We ran HSE12s+SOC on IrPt4Al5 in P4/m and found that its calculated bandgap is 0.0 eV. When Na2ZnSnS4 (tetragonal, I-4) is measured, the band gap is 3.1 eV. When Na$_{2}$ZnSnS$_{4}$ in No. 121 is calculated with N12-SX, the calculated minimum direct band gap is 2.756 eV. We ran HSE06 hybrid DFT on TaNb$_{2}$Au$_{6}$ in No. 166 (under 2 GPa) and found that its calculated bandgap is 0.0 eV. We ran HSE06 hybrid DFT on W$_{2}$IrCo in No. 123 (with the lattice vectors of W$_{2}$IrRh) and found that its DOS near E$_{F}$ (about ±0.2 eV) is 0.355 states/eV per atom and its average v$_{F}$ is 8.401 10⁵ m/s. We ran r2SCAN meta-GGA on Ga2SSe2 in Cm (remark: without LO-TO splitting) and found that its maximum zone-center phonon frequency (no LO-TO splitting) is 332 cm-1. We ran HSE06 hybrid DFT on Mo4W3Al in Pmmm and found that its atomic volume is 15 Å³ per atom. When LaPdGe2Si in I4mm is calculated with MS2 (remark: doubtful: it includes the strain energy of another functional's geometry), the E$_{form}$ is -0.7 eV per atom. When MgK2ZnF6 in Fm-3m is calculated with GW (G0W0 from r2SCAN), the calculated minimum direct band gap is 10.28 eV. When AgYZn$_{4}$ in No. 191 is calculated with DFT (PBEsol), the atomic volume is 17 Å³ per atom. When Ca4Ir2Pt2C3N in Fmmm is calculated with PET-OMat-S (machine-learned potential), the B$_{0}$ is 96 GPa. When VZn$_{2}$ in No. 191 (with the lattice vectors of VCu$_{2}$) is calculated with PBEsol+SOC, the DOS near E$_{F}$ (about ±0.2 eV) is 0.929 states/eV per atom, the highest spin magnetic moment among all atomic sites is 0.949 μB and the max. abs. orbital moment on a single atom is 0.027 μB. When LaYAgZn in F-43m is calculated with PBEsol+SOC, the atomic volume is 24 Å³ per atom. We ran Hartree-Fock on MgGeAs2 in I-42d (at 3 GPa) and found that its calculated bandgap is 7.0 eV. When HgBe$_{3}$S$_{2}$Te$_{2}$ in No. 156 is calculated with DFT (PBEsol) (remark: without LO-TO splitting), the maximum zone-center phonon frequency (no LO-TO splitting) is 674 cm-1. We ran r2SCAN+rVV10 on CoSn$_{2}$I$_{6}$ in No. 12 and found that its atomic volume is 38 Å³ per atom. We ran PET-MAD-S 1.6 (machine-learned potential) on Ir$_{3}$Zn in No. 65 and found that its E$_{form}$ is -0.1 eV per atom. We ran rev-vdW-DF2 on B$_{5}$Al$_{2}$P$_{4}$As$_{3}$ in No. 160 and found that its DOS near E$_{F}$ (about ±0.4 eV) is 0.096 states/eV per atom. When LaGa6 in P4/mmm is calculated with DFT (PBEsol) (remark: without LO-TO splitting), the maximum zone-center phonon frequency (no LO-TO splitting) is 273 cm-1. When Nb$_{2}$InC in No. 160 is calculated with r2SCAN+SOC, the E$_{form}$ is -0.6 eV per atom. When SrAg$_{5}$ in No. 216 (with the lattice vectors of CaAg$_{5}$) is calculated with HSE06 hybrid DFT (remark: without LO-TO splitting), the maximum zone-center phonon frequency (no LO-TO splitting) is 224 cm-1. We ran MACE-MPA-0 (machine-learned potential) on β-Al$_{2}$TiO$_{5}$ in No. 63 (-1.2% strain applied along the [010] axis) and found that its atomic volume is 10 Å³ per atom. When AuAgIn in No. 129 is calculated with r2SCAN+SOC, the atomic volume is 19 Å³ per atom. We ran SOGGA11 on Ti$_{2}$NbMg in No. 123 and found that its E$_{form}$ is 0.1 eV per atom. When Zr$_{3}$Ga in No. 221 (with the lattice vectors of Zr$_{3}$Sn) is calculated with MS2, the DOS near E$_{F}$ (about ±0.2 eV) is 0.806 states/eV per atom and the average v$_{F}$ is 3.249 10⁵ m/s.